Computed values

Y2Ni3P5 [Ibam] by DFT-PBE => formation energy from the elements -0.77 eV per atom